Computed values

amorphous In-Ga-Zn oxide (In:Ga:Zn = 1:3:6), Zn atom (bonded to 3 O; to 4 O without the defect; 2.68 Å from the defect) at an O vacancy holding one H (charge -1; as H on metal; the missing O was bonded to 1 Ga and 3 Zn; nearest metals Zn at 1.9 Å, Zn at 2.0 Å, Ga at 2.1 Å, Zn at 2.7 Å and Ga at 2.8 Å); LAK on r2SCAN geometries (remark: such values missed their lab check; a learned potential made the glass; metals trap two of the electrons, and in HSE06 such forms are almost never as stable as charge +1); electric quadrupole interaction constant C_Q(⁶⁷Zn) 52.8 MHz
a-In-Zn-O (cation ratio In:Zn = 1:5), Zn atom (bonded to 4 O at 1.92 to 2.07 Å) (the lower in coupling of 2 such), defect-free, melt-quenched sample 6; r²SCAN (remark: such values missed their lab check; a learned potential made the glass); electric quadrupole interaction constant C_Q(⁶⁷Zn) 16.4 MHz; electric-field-gradient (EFG) asymmetry η 0.46
a-Ga-Zn-O (cation ratio Ga:Zn = 1:5), Zn atom (with a share of the trapped electrons; neighbours O at 1.99, 2.03 and 2.13 Å; nearest metal Ga at 2.47 Å; 2.48 Å from the defect) at interstitial H (charge -1; as a hydroxyl; nearest metals Zn at 2.4 Å, Ga at 2.4 Å, Zn at 2.5 Å, Zn at 2.7 Å and Zn at 2.7 Å); LAK on r2SCAN geometries (remark: such values missed their lab check; a learned potential made the glass; metals trap two of the electrons, and in HSE06 such forms are almost never as stable as charge +1; includes a lasting rearrangement of the glass); electric quadrupole interaction constant C_Q(⁶⁷Zn) -22.5 MHz; electric-field-gradient (EFG) asymmetry η 0.51
a-In-Zn-O (cation ratio In:Zn = 1:2), Zn atom (bonded to 4 O; 2.35 Å from the defect) at interstitial H (charge -1; as a hydroxyl; nearest metals Zn at 2.2 Å, Zn at 2.4 Å, Zn at 2.5 Å, In at 2.7 Å and In at 2.7 Å); r²SCAN (remark: such values missed their lab check; a learned potential made the glass; metals trap two of the electrons, and in HSE06 such forms are almost never as stable as charge +1; includes a lasting rearrangement of the glass); electric quadrupole interaction constant C_Q(⁶⁷Zn) -10.3 MHz; electric-field-gradient (EFG) asymmetry η 0.58
a-Ga-Zn-O (cation ratio Ga:Zn = 1:2), Zn atom (bonded to 4 O; 3.65 Å from the defect) at an O vacancy with one H 4.0 Å away (charge -1; as H on metal; the missing O was bonded to 1 Ga and 2 Zn; the metals nearest to the vacant site are Zn at 1.4 Å, Zn at 1.7 Å, Ga at 2.1 Å, Ga at 3.1 Å and Zn at 3.2 Å); LAK on r2SCAN geometries (remark: such values missed their lab check; a learned potential made the glass; metals trap two of the electrons, and in HSE06 such forms are almost never as stable as charge +1); electric quadrupole interaction constant C_Q(⁶⁷Zn) 19.5 MHz